Simulation summary

We ran transition-state theory on optB88-vdW//r2SCAN+rVV10 on bis(cyclopentadienyl)dimethylhafnium adsorbed on a full inhibitor layer of butylphosphonic acid (bound by BuPO3H2 → PC4H10O3* + ½ H2; 5.4 per nm²) on W (110), bare (1.48 nm² supercell) (remark: not checked against measurements; with estimated vibrations) and found that its activation energy of non-dissociative desorption at 250 °C (Arrhenius) is 0.66 eV, its log10 k<sub>des</sub> (k<sub>des</sub> in s⁻¹) for desorption of the intact molecule at 150 °C is 9.9, its log10 k<sub>des</sub> (k<sub>des</sub> in s⁻¹) for desorption of the intact molecule at 250 °C is 11.4 and its log10 k<sub>des</sub> (k<sub>des</sub> in s⁻¹) for desorption of the intact molecule at 350 °C is 12.4.
When H2 adsorbed on amorphous SiO2 with 4.1 OH per nm², carrying the product of O-H* + Mo(cht)(CO)3 → O-Mo(CO)3(cht·H)* (1.45 nm² supercell) is calculated with transition-state theory on rev-vdW-DF2//r2SCAN+rVV10 (remark: not checked against measurements; one patch of a glass that a learned potential made; the slab has a lower form), the activation energy of non-dissociative desorption at 250 °C (Arrhenius) is 0.04 eV, the log10 k<sub>des</sub> (k<sub>des</sub> in s⁻¹) for desorption of the intact molecule at 150 °C is 12.8, the log10 k<sub>des</sub> (k<sub>des</sub> in s⁻¹) for desorption of the intact molecule at 250 °C is 12.9, the log10 k<sub>des</sub> (k<sub>des</sub> in s⁻¹) for desorption of the intact molecule at 350 °C is 13.0 and the log10 k<sub>des</sub> (k<sub>des</sub> in s⁻¹) for desorption of the intact molecule at 450 °C is 13.0.
We ran transition-state theory on optB88-vdW//r2SCAN+rVV10 on RuO4 adsorbed on a full inhibitor layer of pivalic acid (bound by tBuCOOH → C5H9O2* + ½ H2; 3.8 per nm²) on Ru (0001), bare (1.57 nm² supercell) (remark: not checked against measurements; its electronic state is in doubt; the inhibitors move aside, over an unknown barrier; with estimated vibrations) and found that its activation energy of non-dissociative desorption at 250 °C (Arrhenius) is 4.16 eV, its log10 k<sub>des</sub> (k<sub>des</sub> in s⁻¹) for desorption of the intact molecule at 150 °C is -31.8, its log10 k<sub>des</sub> (k<sub>des</sub> in s⁻¹) for desorption of the intact molecule at 250 °C is -22.3 and its log10 k<sub>des</sub> (k<sub>des</sub> in s⁻¹) for desorption of the intact molecule at 350 °C is -15.9.
When HCOOH adsorbed on amorphous Al<sub>2</sub>O<sub>3</sub> with 7.2 OH/nm² (1.11 nm² supercell) is calculated with transition-state theory on ωB97M-V//r2SCAN+rVV10 (remark: not checked against measurements; includes a surface proton's move; one patch of a glass that a learned potential made; the slab has a lower form), the activation energy of non-dissociative desorption at 250 °C (Arrhenius) is 1.17 eV, the log10 k<sub>des</sub> (k<sub>des</sub> in s⁻¹) for desorption of the intact molecule at 150 °C is 3.7, the log10 k<sub>des</sub> (k<sub>des</sub> in s⁻¹) for desorption of the intact molecule at 250 °C is 6.3, the log10 k<sub>des</sub> (k<sub>des</sub> in s⁻¹) for desorption of the intact molecule at 350 °C is 8.1 and the log10 k<sub>des</sub> (k<sub>des</sub> in s⁻¹) for desorption of the intact molecule at 450 °C is 9.4.
When methanethiol adsorbed on NH<sub>2</sub>/NH-terminated amorphous Si<sub>3</sub>N<sub>4</sub> (4.3 NH<sub>2</sub>/nm², 4.3 NH/nm²) (1.16 nm² supercell) is calculated with transition-state theory on optB88-vdW//r2SCAN+rVV10 (remark: not checked against measurements; one patch of a glass that a learned potential made; the slab has a lower form), the activation energy of non-dissociative desorption at 250 °C (Arrhenius) is 0.57 eV, the log10 k<sub>des</sub> (k<sub>des</sub> in s⁻¹) for desorption of the intact molecule at 150 °C is 9.2, the log10 k<sub>des</sub> (k<sub>des</sub> in s⁻¹) for desorption of the intact molecule at 250 °C is 10.5, the log10 k<sub>des</sub> (k<sub>des</sub> in s⁻¹) for desorption of the intact molecule at 350 °C is 11.3 and the log10 k<sub>des</sub> (k<sub>des</sub> in s⁻¹) for desorption of the intact molecule at 450 °C is 12.0.
When dichlorobis(cyclopentadienyl)hafnium adsorbed on a full inhibitor layer of acetylacetone (enol) (bound by Hacac → C5H7O2* + ½ H2; 2.7 per nm²), less one molecule per cell, on Cu (111), bare (1.48 nm² supercell) is calculated with transition-state theory on rev-vdW-DF2//r2SCAN+rVV10 (remark: not checked against measurements; the inhibitors move aside, over an unknown barrier; with estimated vibrations), the activation energy of non-dissociative desorption at 250 °C (Arrhenius) is 0.72 eV, the log10 k<sub>des</sub> (k<sub>des</sub> in s⁻¹) for desorption of the intact molecule at 150 °C is 9.0, the log10 k<sub>des</sub> (k<sub>des</sub> in s⁻¹) for desorption of the intact molecule at 250 °C is 10.7 and the log10 k<sub>des</sub> (k<sub>des</sub> in s⁻¹) for desorption of the intact molecule at 350 °C is 11.8.